[rVV10] FePd₂O₆ (space group #162), ultrathin sheet, 1 layer: net magnetic moment = 0.2 μB per atom
[hybrid DFT (HSE06)] SrGaNbO₅ (space group #15): volume = 14 Å³ per atom
[DFT (r2SCAN)] Zr₂ZnC (001) (space group #63), 4.5 Å film: work function = 3.3 eV
[TM] FeCo₂NiSe₆ (space group #146), neutral antisite nickel on the cobalt sublattice (site 1 of 2), 30-atom cell: density of states within about 0.4 eV of the Fermi level = 0.640 states/eV per atom
[revTPSS] Ga₃Al₅N₇As (space group #8), neutral gallium-site vacancy (site 1 of 3), 32-atom cell: density of states within about 0.4 eV of the Fermi level = 0.057 states/eV per atom
[DD-RSH-CAM] KFeGaH₆ (space group #5): calculated band gap = 4.6 eV
[DFT (PBEsol)] Co₅Pd (space group #164), substitutional silver on the palladium site, 12.5% Ag: density of states within about 0.4 eV of the Fermi level = 0.977 states/eV per atom, spin polarisation near the Fermi level = -50.19 %, net spin moment of the cell = 66.86 μB, largest spin moment on one atom = 1.805 μB
[SCAN+rVV10] HfTa4C5 (space group I4/m) (remark: doubtful: it includes the strain energy of another functional's geometry): formation energy = -0.7 eV per atom
[DFT (PBEsol)] SmCd2, (10-10) film, about 9 Å thick, with Ag for the outermost Cd: net magnetic moment = 2.1 μB per atom
[r²SCAN+D4] Cs₂SrMgBi₂ (space group #115), neutral antisite cesium on the strontium sublattice, 24-atom cell, from the pure elements (remark: doubtful: it includes the strain energy of another functional's geometry): formation energy = 2.9 eV
[CAM-B3LYP] Pb₂Sn₈Se₅Te₅ (space group #1) (remark: doubtful): calculated widest gap near the Fermi level = 3.212 eV, calculated gap between filled and empty levels = 3.212 eV
[DFT (PBEsol)] Ta₄VCrC₄ (space group #166), neutral carbon-site vacancy (next to 3 Ta and 3 V), 40-atom cell, from the pure elements: formation energy = 1.4 eV
[PBEsol+DMFT] MnPd₃Al₄ (110) (space group #123), 4.2 Å film: largest lasting moment of a d shell in the paramagnet = 3.344 μB, largest instantaneous moment of a d shell = 3.517 μB
[v2-sregTM] LaPt2AlSi (space group P4/nmm), neutral Al-on-Pt antisite (5-fold site), 40-atom cell: density of states within about 0.4 eV of the Fermi level = 0.610 states/eV per atom
[DFT (PBEsol)] ordered CdSe₀.₇₅Te₀.₂₅ (112̄0) (space group #160), 4.4 Å film: electron affinity = 3.7 eV
[r²SCAN+D4] ordered Hg₀.₅Zn₀.₅O (112̄0) (space group #166), 4.8 Å film: electron affinity = 4.0 eV